Computed values

- Na2BeSiSe4 (I-42m): r²SCAN formation enthalpy -0.94 eV/atom
- RbKNa2Bi2Si2O13C2 (P2): r²SCAN+rVV10, without spin-orbit coupling, averaged at 300 K, over all directions average hole effective mass 2.54 mₑ